{"compound": "indium gallium arsenide (InGa3As4)", "space_group": "No. 6", "system": "neutral vacant arsenic site (site 3 of 4), pure-element reservoirs, 32-atom supercell", "method": "LDA", "remark": "doubtful: it includes the strain energy of another functional's geometry", "defect formation energy [eV]": 2.73}